1. fluorinated (-111) surface of monoclinic HfO2 with 18.3 F atoms per nm², C atom (bonded to 3 H and N; C-N 1.46 Å; one of 2 alike) of intact adsorbed Hf(NEtMe)4, coverage 0.76 per nm²: r²SCAN ΔSCF on r²SCAN+rVV10 geometries (remark: its lab check passed, but had no case like this; the surface is metastable, as it has a lower form; a bond of the surface opens) C 1s binding energy (referenced to the vacuum level of the adsorbate-free surface, calibrated to one measured line) 291.16 eV